Calculations on an interstitial Cu atom in triclinic SnCd$_{3}$Te$_{5}$ (space group No. 1) with r2SCAN+rVV10 yield a binding energy of an extra copper atom to the host lattice of -0.55 eV, a V(host + one Cu atom) − V(host) of 20.7 Å3 and a net spin moment change of the simulation cell after inserting one copper atom of 0.00 μ_B.